zinc-blende Si₀.₅Ge₀.₅, P-Sb pair (PGe–SbSi), an ordered alloy, charge 0, atom: Sb with 3 Ge at 2.61 to 2.62 Å and 1 P at 3.24 Å, part of the defect by r²SCAN ΔSCF (remark: such values missed their lab check, which had only other elements; one k-point can split like atoms by about 0.3 eV) → Sb 3d core-level binding energy shift relative to substitutional Sb on the Si site in charge state +1 -1.04 eV, initial-state Sb 3d binding-energy shift with respect to the Sb_Si defect with charge +1 -1.06 eV, final-state contribution to the Sb 3d core-level shift relative to Sb on the Si site in charge state +1 0.02 eV
zinc-blende GaSb (space group F-43m), Sc on Ga's site, charge 0, atom: Sb with 3 Ga at 2.64 to 2.65 Å and 1 Sc at 2.81 Å, 2.8 Å from the defect by r²SCAN ΔSCF (remark: such values missed their lab check, which had only other elements; one k-point can split like atoms by about 0.3 eV) → Sb 3d core-level shift relative to the perfect crystal -0.29 eV, initial-state Sb 3d binding-energy shift with respect to the pristine crystal -0.35 eV, final-state term of the Sb 3d CLS (referenced to the defect-free bulk) 0.06 eV
germanium, Sb–vacancy pair (E center) (SbGe–VGe), at the measured lattice, charge -3, atom: Sb with 6 Ge at 2.66 to 3.28 Å, part of the defect by PBEsol ΔSCF on r²SCAN geometries (remark: such values missed their lab check, which had only other elements; one k-point can split like atoms by about 0.3 eV; less sure, as charge may have moved towards the hole) → Sb 3d core-level binding energy shift relative to substitutional Sb on the Ge site in charge state +1 -1.26 eV